First-principles data

## MFM capacitor at V = 0 (film: Pca21 Hf0.5Zr0.5O2 (001), both electrodes: IrO2 (100) with O termination), 8 cation planes thick, ordered alloy, rutile IrO2 strained to fit the film, abrupt single-domain model, polarization counted from cubic fluorite, with 1/2 O added and 1/2 H added for each outermost cation at its top interface, polarized toward the top interface
r2SCAN+rVV10 results
remark: not checked against measurements; sensitive to spin
E⊥ in the film (normal to the film plane, negative if opposing P): 0.8 MV/cm

## shorted capacitor of wurtzite Al0.67Sc0.33N (0001) on Al(111) and under Ru(0001), 8 cation planes thick, ordered alloy with zigzag chains of the rarer cation, fcc Al and hcp Ru strained to fit the film, abrupt single-domain model, polarized away from the top interface
RPBE on r2SCAN+rVV10 geometries results
remark: not checked against measurements
E⊥ in the film (normal to the film plane, negative if opposing P): -1.6 MV/cm